{"formula": "BiO16Rb4Sr4V3", "sg": "#2", "xc": "HSE06", "calculated E_gap [eV]": 3.68}
{"formula": "NbCo2 intermetallic", "sg": "#227", "xc": "LDA", "calculated E_gap [eV]": 0.00, "experiment": "band gap 0 eV (MgCu2 type, a metal, no gap)"}
{"formula": "tantalum manganese silicide (TaMn7Si8)", "sg": "#146", "xc": "r2SCAN", "calculated E_gap [eV]": 0.00}
{"formula": "Pb2O3", "sg": "P21/c", "xc": "DD-r2SCANH with spin-orbit coupling", "calculated E_gap [eV]": 2.27}
{"formula": "Mg2SnO4", "sg": "P4122", "xc": "HSE06", "calculated E_gap [eV]": 4.79}
{"formula": "Bi6Cl5CuS19Zr6", "sg": "#31", "xc": "HSE06", "calculated E_gap [eV]": 1.73}
{"formula": "ordered RbCuTe0.5S0.5", "sg": "#51", "xc": "HSE06+D3", "calculated E_gap [eV]": 1.83}
{"formula": "ordered GeTe0.25Se0.75", "sg": "#31", "xc": "DD-r2SCANH with spin-orbit coupling", "calculated E_gap [eV]": 0.74}
{"formula": "Sr4Ce4O11(O2)", "sg": "Pm", "xc": "HSE06", "calculated E_gap [eV]": 4.04}
{"formula": "Ge3N3S3Sb", "sg": "#173", "xc": "r2SCAN+rVV10", "calculated E_gap [eV]": 2.62}
{"formula": "YSbI6", "sg": "R3", "xc": "HSE06", "calculated E_gap [eV]": 3.24}
{"formula": "Cs2BeAlTiO4(AsO4)", "sg": "Pc", "xc": "HSE06", "calculated E_gap [eV]": 5.85}
{"formula": "(NH4)2Cd(NH3)2(C2O4)Cl2", "sg": "P-1", "xc": "DD-RSH-CAM with spin-orbit coupling", "calculated E_gap [eV]": 7.63}
{"formula": "ordered Sr2Zr0.5Ti0.5GeO6", "sg": "#154", "xc": "HSE06", "calculated E_gap [eV]": 4.23}
{"formula": "ordered K0.5Na0.5Sr2Ti2TaN6", "sg": "#129", "xc": "HSE06", "calculated E_gap [eV]": 1.31}
{"formula": "Cd2OS", "sg": "#122", "xc": "HSE06", "calculated E_gap [eV]": 1.32}